formula  space group  method  stiffness matrix element C<sub>11</sub> [GPa]  stiffness matrix element C<sub>12</sub> [GPa]  stiffness matrix element C<sub>13</sub> [GPa]  stiffness matrix element C<sub>33</sub> [GPa]  stiffness matrix element C<sub>44</sub> [GPa]
Zr<sub>4</sub>GaC<sub>2</sub>Bi  P-6m2  DFT (r2SCAN)  243  82.6  74.4  227  82.1